With DFT-PBE, we obtain for CrFeCuGa (P4mm) (at 16 GPa) an average DOS within approximately ±0.4 eV of the Fermi level of 0.820 states/eV per atom and a maximum site-projected spin moment of 2.741 μ_B.
Calculations on NiMnCl4 (P4/nbm) with DFT-PBEsol yield an average DOS within approximately ±0.4 eV of the Fermi level of 0.526 states/eV per atom and a spin polarisation in the vicinity of the Fermi level of 99.02 %.
With DFT-PBE, we obtain for Ga10MoNb (R-3) an average DOS within approximately ±0.4 eV of the Fermi level of 0.245 states/eV per atom.
With DFT-r2SCAN, we obtain for Nb2Zr3O10 (C2/m) (remark: doubtful: the average over energy may be far from the value at the Fermi level itself, and can even change the other way) an average DOS within approximately ±0.4 eV of the Fermi level of 0.485 states/eV per atom.
Calculations on PtMo2TiS8 (P3m1) (-2% (0001) biaxial strain) with PBE+D3(BJ) yield an average DOS within approximately ±0.4 eV of the Fermi level of 0.327 states/eV per atom, a strain energy of 9.824 meV atom⁻¹ and an average in-plane stress (σxx + σyy)/2 (tensile > 0) of -4.487 GPa.
With PBEsol+D3(BJ), we obtain for Au3Li2Cl6 (C2/m) (remark: doubtful) an average DOS within approximately ±0.4 eV of the Fermi level of 0.383 states/eV per atom.
Calculations on Ti5Hf3N8 (P2/m) (+2% (001) biaxial strain) with DFT-r2SCAN yield an average DOS within approximately ±0.4 eV of the Fermi level of 0.400 states/eV per atom, a strain energy of 12.95 meV atom⁻¹ and an average in-plane stress (σxx + σyy)/2 (tensile > 0) of 10.13 GPa.
With DFT (LDA), we obtain for Ga2NAs (F-43m) an average DOS within approximately ±0.4 eV of the Fermi level of 0.227 states/eV per atom.
Calculations on NbTa2CN2 (Cm) with DFT-PBE yield an average DOS within approximately ±0.4 eV of the Fermi level of 0.237 states/eV per atom and an energy difference ΔE with respect to the Amm2 ordered configuration of -3.195 meV atom⁻¹.
Calculations on NbTaC (P3m1) ([0001] axis strained uniaxially by -1.5%) with DFT-PBE yield an average DOS within approximately ±0.4 eV of the Fermi level of 0.389 states/eV per atom, a strain energy of 4.191 meV atom⁻¹ and a uniaxial normal stress (compression negative) of -6.189 GPa.
Calculations on Bi3Sr5 (P6_3/mcm) ([11-20] axis strained uniaxially by -0.75%) with DFT-PBEsol yield an average DOS within approximately ±0.4 eV of the Fermi level of 0.320 states/eV per atom, a strain energy of 0.453 meV atom⁻¹ and a uniaxial normal stress (compression negative) of -0.504 GPa.
With DFT-PBEsol, we obtain for ThP2C (R-3m) (keeping the ThB2C lattice) an average DOS within approximately ±0.4 eV of the Fermi level of 0.376 states/eV per atom.